Calculated properties

RPBE run on one W adatom on 0.25 ML C/Cu(100) (remark: not checked against measurements; a lower site may have been missed; the adatom is metastable, as it's lower once it enters or rearranges the surface; functionals disagree on its spin; the added element's arrangement is assumed) finished: minimum activation energy for surface diffusion by hopping = 0.655 eV